Computed values

loss of one B atom from adsorbed BBB to the surface, forming B2* and B*, on Si-terminated NbSi2(10-12) was studied in optB88-vdW//rev-vdW-DF2 (remark: the same calculation in rev-vdW-DF2 missed its lab check; the surface itself rearranges; the saddle has no imaginary mode on a rigid slab), where its intrinsic activation energy of the surface step, from the adsorbed reactant equals 0.33 eV.

Within optB88-vdW//rev-vdW-DF2, CH3C(C)CH adsorbed on the Al/Co-terminated CoAl(110) surface (remark: the same calculation in rev-vdW-DF2 missed its lab check) is found to have a formation energy ΔEf with respect to gaseous CH4 and H2 of 4.13 eV.

The Hg_Si defect in β-Si3N4 (charge -2, atom: Si with 4 N at 1.63 to 1.75 Å, 3.2 Å from the defect) was studied in HSE06 ΔSCF on r2SCAN geometries (remark: such values missed their lab check; the frozen core may make Si's shifts 10 to 20% too large), where its Si 2p core-level shift relative to the perfect crystal equals -1.51 eV.

An O atom (bonded to 1 In and 2 Ga at 1.87 to 2.07 Å) in amorphous indium-gallium oxide (1:1 In:Ga) (defect-free, quenched sample 3) was studied in r2SCAN with semicore states (remark: such values missed their lab check; a learned potential made the glass), where its C_Q(¹⁷O) equals 5.07 MHz.

An O vacancy (charge +1; the missing O was bonded to 1 In and 2 Zn; nearest metals Zn at 1.8 Å, In at 2.1 Å, Zn at 2.5 Å, In at 3.5 Å and In at 3.5 Å) in amorphous In-Zn oxide (In:Zn = 2:1) was studied in LAK on r2SCAN geometries (remark: not checked against measurements; a learned potential made the glass; this form is never the stable one in HSE06), where its rms EPR linewidth ΔB_rms (whole pattern, In, Ga and H hyperfine structure) equals 234.7 mT, its root-mean-square width of the entire electron spin resonance spectrum arising from indium, gallium and hydrogen hyperfine interactions (neglecting the nucleus that broadens it most) equals 5.7 mT and its normalized participation ratio of the spin density (~170-atom cell) equals 0.047.

the solution equilibrium [Au(H2O)4]^3+ + C2H8N2 <=> [Au(C2H8N2)(H2O)2]^3+ + 2 H2O with water as the solvent (ligand, in any protonation state: ethylenediamine) was studied in PBE0-D3(BJ)/SMD//B3LYP-D4 with no outer waters (remark: the same calculation in ωB97M-V/SMD missed its lab check; the method's mean absolute error on like measurements is 8.8 log units), where its log10 of the stability constant at 25 °C equals 50.0.

Within r²SCAN, Ag diffusion by exchange with a vacancy in Nb2N (No. 162) (on Nb's site, paired with a vacancy of Nb) (remark: this method missed its lab check) is found to have an Ea for diffusion at constant cv of 3.04 eV.

wurtzite AlN with Be on 8.33% of the cation sites and Zr on 8.33% of the cation sites (stress-free, one quasi-random Al40Be4Zr4N48 cell) was studied in r2SCAN+rVV10, where its κ⊥ (static, perpendicular to c, fixed strain) equals 9.03 and its low-frequency dielectric constant for E ∥ c, clamped cell equals 13.16.